Calculations on the (101) facet of orthorhombic CaPtCu intermetallic (Imma) with r²SCAN+rVV10 yield a specific surface energy of 1.36 J/m². With DFT-r2SCAN, we obtain for a (110)-oriented triclinic Ba1 Ga2 Se6 Si1 surface (P1) a specific surface energy of 0.39 J/m². With r²SCAN+rVV10, we obtain for a (112)-oriented tetragonal lithium cadmium tin telluride Li2CdSnTe4 surface (I-4) a specific surface energy of 0.45 J/m². Calculations on a (111)-oriented monoclinic sodium neodymium platinum oxide Na2Nd2PtO6 surface (C2) with DFT-r2SCAN (remark: may be polar) yield a specific surface energy of 1.40 J/m².